Compound	Symmetry	Theory	RPBE adsorption energy of H [eV]	*OH adsorption energy ΔE from RPBE [eV]	H adsorption energy minus OH adsorption energy (RPBE) [eV]
MgIr₅PtZnGa₄(010)	Imm2, no. 44	RPBE	-0.70	-0.14	-0.56